DFT results

HSE06-D3(BJ)//r2SCAN+rVV10 predicts that the reaction O-H* + Hf(MeCp)2Me2 → O-Hf(MeCp)2Me* + CH4 (Hf(MeCp)2Me2 = dimethylbis(methylcyclopentadienyl)hafnium) on methylated amorphous SiO2 as a model for SiOCH, with 2.8 Si–CH3 nm⁻² and 1.4 OH nm⁻² (1.45 nm² cell) (remark: r2SCAN+rVV10 missed its lab check on barriers; one patch of a glass that a learned potential made; the slab may have a lower form) has an activation energy from the adsorbed state of 0.49 eV and an ETS − E(separated reactants) of -0.46 eV.